Compound & Case & Method & Remark & Result \\
\hline
elementary step cyclo[CCHCHCHCHCH]* + O* -> cyclo[CCCHCHCHCH]* + OH* on the Rh(211) surface & - & harmonic transition-state theory on rev-vdW-DF2 & this method missed its lab check on barriers & log₁₀(k_1/s⁻¹), forward step, per site with θ = 1 for each adsorbed reactant, T = 200 °C 1.1; log₁₀(k_1/s⁻¹), forward step, per site with θ = 1 for each adsorbed reactant, T = 300 °C 3.2; log₁₀(k_1/s⁻¹), forward step, per site with θ = 1 for each adsorbed reactant, T = 400 °C 4.6; log₁₀(k_−1/s⁻¹), reverse step, per site with θ = 1 for each reacting adsorbate, T = 300 °C 3.2 \\
the reaction Ru(CH2CHCH2)(cod)* → Ru(CH2CHCH2)* + cod* on Ru(0001) & cod: 1,5-cyclooctadiene & harmonic transition-state theory on RPBE//rev-vdW-DF2 & only an estimate, as no saddle converged & log10 of the forward rate coefficient in s⁻¹ at 200 °C 2.0; log10 of the forward rate coefficient in s⁻¹ at 300 °C 4.3; log10 of the forward rate coefficient in s⁻¹ at 400 °C 6.0; log₁₀(k_−1/s⁻¹), reverse step, per site with θ = 1 for each reacting adsorbate, T = 300 °C 0.8 \\
*CH2CCHC(CH2)OH → *CH2CCHC(CH2)O + *H over Mo(111) & - & harmonic transition-state theory on rev-vdW-DF2 & this method missed its lab check on barriers & log10 of the forward rate coefficient in s⁻¹ at 200 °C 13.0; log10 of the forward rate coefficient in s⁻¹ at 300 °C 13.0; log10 of the forward rate coefficient in s⁻¹ at 400 °C 13.1; log₁₀(k_−1/s⁻¹), reverse step, per site with θ = 1 for each reacting adsorbate, T = 300 °C 0.7; log10 of the reactive sticking probability at 300 °C 0.0 \\
the reaction CCN* → C2* + N* on Si-terminated tetragonal MoSi2(112) & - & harmonic transition-state theory on optB88-vdW//rev-vdW-DF2 & the same calculation in rev-vdW-DF2 missed its lab check on barriers; a much lower path may exist & log10 of the forward rate coefficient in s⁻¹ at 200 °C -4.9; log10 of the forward rate coefficient in s⁻¹ at 300 °C -1.8; log10 of the forward rate coefficient in s⁻¹ at 400 °C 0.4 \\